Q: What does r2SCAN+rVV10 give for fcc Al (100) on a cubic Si (100) substrate, fit 4?
A: The shortest distance across the interface is 2.44 Å and the interface dipole is -0.253 eV.

Task: estimate the r2SCAN result for the Cu$_{4}$Li(121) surface (I4/m, no. 87).
Answer: surface energy γ 1.30 J m-2

Task: estimate the r2SCAN+rVV10 with HSE06 band edges result for the cubic ZnSe (111)A/SnSe (100) (Pnma) interface.
Answer: valence band offset (ZnSe relative to SnSe) -0.522 eV and conduction band offset (ZnSe relative to SnSe) 0.837 eV

Task: estimate the r2SCAN+rVV10 with HSE06 band edges result for hexagonal AcBr$_{3}$ (10-11) with a hexagonal NdGa$_{2}$ (10-12) overlayer (remark: this method failed a lab check: a barrier's change between two metals on one substrate; 4f levels left out).
Answer: electron Schottky barrier 1.10 eV and hole Schottky barrier 3.83 eV

Task: estimate the r2SCAN+rVV10 result for cubic YSe (100) on an orthorhombic Bi$_{2}$S$_{3}$ (100) substrate.
Answer: shortest distance across the interface 2.57 Å and interface dipole -1.49 eV

Q: What does r2SCAN+rVV10 give for tetragonal InGaAs$_{2}$ (112) [zincblende (110)] on a tetragonal BaSrTi$_{2}$O$_{6}$ (100) [perovskite (110)] substrate?
A: The W$_{sep}$ is 1.02 J m-2, the shortest distance across the interface is 1.95 Å and the interface dipole is 1.03 eV.

Task: estimate the r2SCAN+rVV10 result for tetragonal SrAu$_{2}$O$_{4}$ (110) on a SiO$_{2}$ (101) (I-42d) substrate.
Answer: shortest distance across the interface 1.60 Å

Q: What does r2SCAN+rVV10 give for cubic GaP (111)A on a fluorite CaF$_{2}$ (111) substrate, fit 3?
A: The W$_{sep}$ is 0.706 J m-2, the shortest distance across the interface is 2.15 Å and the interface dipole is 1.00 eV.